Computed values

Within r2SCAN + SOC, CsRbGeSe2S in C2/m is found to have a valence spin splitting of 0.00 meV, a valence spin splitting coefficient α of 0.00 eV Å, a conduction spin splitting of 0.00 meV and a conduction spin splitting coefficient α of 0.00 eV Å.
Within r2SCAN + SOC, C12H16F6O6 in P21212 is found to have a valence spin splitting of 0.00 meV and a conduction spin splitting of 0.00 meV.
Within r2SCAN + SOC, La₂NTeF in I4̄m2 is found to have a valence spin splitting of 0.00 meV and a conduction spin splitting of 0.00 meV.
C₁₂H₁₁ClN₄O₄ in P1̄ was studied in r2SCAN + SOC, where its valence spin splitting equals 0.00 meV, its valence spin splitting coefficient α equals 0.00 eV Å, its conduction spin splitting equals 0.00 meV and its conduction spin splitting coefficient α equals 0.00 eV Å.
AgZnPS₄ in Pna2₁ was studied in r2SCAN + SOC, where its valence spin splitting equals 0.00 meV, its valence spin splitting coefficient α equals 0.07 eV Å and its conduction spin splitting equals 0.00 meV.
Within r2SCAN + SOC, LiMg(SO₄)F in P1̄ is found to have a valence spin splitting of 0.00 meV, a valence spin splitting coefficient α of 0.00 eV Å, a conduction spin splitting of 0.00 meV and a conduction spin splitting coefficient α of 0.00 eV Å.
C₁₂H₁₄Cl₄N₄O₂Pt in P1̄ was studied in r2SCAN + SOC, where its valence spin splitting equals 0.00 meV, its valence spin splitting coefficient α equals 0.00 eV Å, its conduction spin splitting equals 0.00 meV and its conduction spin splitting coefficient α equals 0.00 eV Å.
Ca(SCN)₂·4H₂O in P3₂21 was studied in r2SCAN + SOC, where its valence spin splitting equals 0.00 meV and its conduction spin splitting equals 0.00 meV.
Within r2SCAN + SOC, Na₂Ca₃PbO₆ in C2/m is found to have a valence spin splitting of 0.00 meV, a valence spin splitting coefficient α of 0.00 eV Å, a conduction spin splitting of 0.00 meV and a conduction spin splitting coefficient α of 0.00 eV Å.
C₂₆H₂₄CdF₂N₈O₁₀ in P1̄ was studied in r2SCAN + SOC, where its valence spin splitting equals 0.00 meV, its valence spin splitting coefficient α equals 0.00 eV Å, its conduction spin splitting equals 0.00 meV and its conduction spin splitting coefficient α equals 0.00 eV Å.
Within r2SCAN + SOC, RbSeBr₃ in P1 is found to have a valence spin splitting of 8 meV, a valence spin splitting coefficient α of 0.08 eV Å and a conduction spin splitting of 78 meV.
Bi₂(SO₄)₃ in C2/c was studied in r2SCAN + SOC, where its valence spin splitting equals 0.00 meV, its valence spin splitting coefficient α equals 0.00 eV Å, its conduction spin splitting equals 0.00 meV and its conduction spin splitting coefficient α equals 0.00 eV Å.